formula & system & functional & remark & result \\
\hline
Ni impurity in HCP Co at T = 700 K & - & r2SCAN & - & GB segregation free energy -0.042 eV; minimum segregation energy 0.000 eV; solute misfit volume -0.003 Å³ \\
Zr(0001)/Ta-terminated Ta₂N(0001) (ε-Fe2N type) interface & - & r2SCAN+rVV10 & this method failed its lab check & interfacial cleavage energy 4.61 J/m^2; interfacial work of adhesion (bounded above by 2γ of the metal) 3.90 J/m^2; θ_c 0 deg \\
hexagonal TaSi₂(101̄0) on a cubic SrTe(100) substrate & - & r2SCAN+rVV10 with HSE06 band edges & this method failed a lab check: a barrier's change between two metals on one substrate & barrier height Φ_Bn 0.64 eV; barrier height Φ_Bp 1.55 eV \\
β-Ta₂N(101̄0) on an orthorhombic Ba₂ZnBi₂(010) substrate & - & r2SCAN+rVV10 with HSE06 band edges & this method failed a lab check: a barrier's change between two metals on one substrate & barrier height Φ_Bn 0.23 eV; barrier height Φ_Bp -0.20 eV \\
MoSi2 on Si(111), with segregated Al & - & r2SCAN with HSE06 band edges & this method failed its lab check & barrier height Φ_Bn 0.69 eV; barrier height Φ_Bp 0.43 eV \\
Pd(111)/La₂SiO₅(1̄01) (X1 oxyorthosilicate type) interface & - & r2SCAN+rVV10 & - & interfacial separation 1.97 Å \\
SiC(110) (F4̄3m) covered by hexagonal close-packed Lu(0001) & - & r2SCAN+rVV10 & this method failed a lab check: work of separation & work of separation (WoS) 4.07 J/m^2 \\
Nb₃Ge on a 4H-SiC(0001) substrate & - & r2SCAN with HSE06 band edges & this method failed its lab check & barrier height Φ_Bn 1.05 eV; barrier height Φ_Bp 2.09 eV \\
tetragonal AgYTe₂(100) covered by orthorhombic Cu₃Sn(100) & - & r2SCAN+rVV10 & - & minimum atom–atom distance between film and substrate 2.54 Å; interfacial dipole energy -0.66 eV \\
body-centered cubic Mo(110) covered by hexagonal Zr(0001) & - & r2SCAN+rVV10 & - & work of separation (WoS) 4.55 J/m^2; minimum atom–atom distance between film and substrate 2.64 Å; CPD -0.24 eV \\
cubic MnS(100) covered by face-centered cubic Pt(111) & - & r2SCAN+rVV10 & - & minimum atom–atom distance between film and substrate 2.37 Å; interfacial dipole energy 1.68 eV \\
In in place of Si at the interface of Al(001) on Si(001) & 1.69×10¹⁴ per cm² & r2SCAN & another sort of site lies lower; a lone dopant may differ; an idealized interface; this method failed its lab check & electron Schottky barrier height 0.61 eV; barrier height for hole injection from the contact 0.17 eV \\
Au(111)/MoC(101̄1) (tungsten carbide type) interface & - & r2SCAN+rVV10 & - & interfacial cleavage energy 2.96 J/m^2; interfacial work of adhesion (bounded above by 2γ of the metal) 2.45 J/m^2; θ_c 0 deg; interfacial separation 2.22 Å \\
rhombohedral Ga₂O₃(0001) covered by orthorhombic TiGe₂(010) & - & r2SCAN+rVV10 & - & minimum atom–atom distance between film and substrate 2.20 Å; interfacial dipole energy 0.37 eV \\
tetragonal AlInP₂(112) [zincblende (110)] covered by hexagonal Nb₂AlC(0001) & - & r2SCAN+rVV10 & this method failed a lab check: work of separation & work of separation (WoS) 3.13 J/m^2 \\
Al₀.₈₁₂₅Ga₀.₁₈₇₅As/AlP₀.₆₈₇₅Sb₀.₃₁₂₅ heterostructure on GaAs(001) & - & HSE06 with spin–orbit coupling & - & conduction band offset ΔE_c (positive if lower in Al₀.₈₁₂₅Ga₀.₁₈₇₅As) -0.245 eV; valence band offset ΔE_v (positive if lower in AlP₀.₆₈₇₅Sb₀.₃₁₂₅) -0.298 eV; calculated band gap E_g of Al₀.₈₁₂₅Ga₀.₁₈₇₅As 1.967 eV; calculated band gap E_g of AlP₀.₆₈₇₅Sb₀.₃₁₂₅ 1.424 eV \\
ScPd2Ga on AlGaAs2(001) & - & r2SCAN with HSE06 band edges & this method failed its lab check & barrier height Φ_Bn 0.79 eV; barrier height Φ_Bp 0.95 eV \\
PtCoO₂ on an AlGaN₂(0001) substrate & - & r2SCAN & - & interfacial energy per unit area (γ_int) -2.10 J/m^2 \\
CuZn(110)/Ti-terminated Ti₃SiC₂(0001) (312 MAX type) interface & - & r2SCAN+rVV10 & - & interfacial cleavage energy 3.92 J/m^2; interfacial work of adhesion (bounded above by 2γ of the metal) 3.23 J/m^2; θ_c 0 deg; interfacial separation 2.23 Å \\
R-3c Zr3O(10-11) on Pnma GeSe(001) & - & r2SCAN+rVV10 & this method failed a lab check: work of separation & work of separation (WoS) 2.91 J/m^2 \\
Cmcm ScGe2(010) on Cmce P(010) & - & r2SCAN+rVV10 & - & minimum atom–atom distance between film and substrate 2.66 Å; interfacial dipole energy -1.52 eV \\
Ta₂C on a Ga₂AsP(001) substrate & - & r2SCAN with HSE06 band edges & this method failed its lab check & barrier height Φ_Bn 0.81 eV; barrier height Φ_Bp 1.00 eV \\
Au on an InGaAs₂(110) substrate & - & r2SCAN & - & interfacial energy per unit area (γ_int) 0.53 J/m^2 \\
LaPt5 on Ga2AsSb(110) & - & r2SCAN & - & interfacial energy per unit area (γ_int) 0.22 J/m^2 \\
CuAu(101)/BaF₂(110) (fluorite type) interface & - & r2SCAN+rVV10 with HSE06 band edges & - & barrier height Φ_Bn 4.10 eV \\
SrTiO₃/BaTiO₃ heterostructure on BaTiO₃(001) & - & a dielectric-dependent hybrid with spin–orbit coupling & this method failed a lab check: barrier for electrons & conduction band offset ΔE_c (positive if lower in SrTiO₃) -0.163 eV \\
Au/β-Ga₂O₃ junction, Au(001) on β-Ga₂O₃(100), with Si_Ga at the interface & 0.71·10¹⁴ at./cm² & r2SCAN & an idealized interface; this method failed its lab check on Si and Ge & segregation energy E_seg from the β-Ga₂O₃ bulk to the interface -0.13 eV \\
β-SiB₃(010) covered by B3 AlSb(110) & - & r2SCAN+rVV10 & - & work of separation (WoS) 2.00 J/m^2; minimum atom–atom distance between film and substrate 2.11 Å; interfacial dipole energy -1.36 eV \\
MoIr on 6H-SiC(0001) & - & r2SCAN with HSE06 band edges & this method failed its lab check & barrier height Φ_Bn 0.81 eV; barrier height Φ_Bp 2.10 eV \\
ScSi on a Si(001) substrate, with interfacial Ca & - & r2SCAN & - & interfacial energy per unit area (γ_int) 0.75 J/m^2 \\
Fm-3m Ni(110) on Pn-3m Cu2O(110) & - & r2SCAN+rVV10 with HSE06 band edges & this method failed a lab check: a barrier's change between two metals on one substrate & barrier height Φ_Bn 0.88 eV; barrier height Φ_Bp 1.08 eV \\
hexagonal ZnS(101̄0) [4H polytype] covered by tetragonal Cr₅B₃(112) & - & r2SCAN+rVV10 & - & minimum atom–atom distance between film and substrate 2.28 Å; interfacial dipole energy -0.51 eV \\